Calculated properties

Formula	Space group	Method	Result
BaCoS2	I-42d, no. 122	DFT-r2SCAN	mass density 4.55 g/cm^3; energy relative to competing phases 84 meV per atom; cohesive energy E_c 4.55 eV per atom
AlCl3IK	P21/c, no. 14	DFT-r2SCAN	mass density 2.44 g/cm^3; energy relative to competing phases 15 meV per atom; cohesive energy E_c 3.40 eV per atom
PaZrAs2	R-3m	DFT-r2SCAN	mass density 8.77 g/cm^3; cohesive energy E_c 5.71 eV per atom; D(E_F) 0.714 per eV per atom
O11V2Zr4	C2/m, no. 12	DFT-PBE	mass density 4.72 g/cm^3; cohesive energy E_c 7.11 eV per atom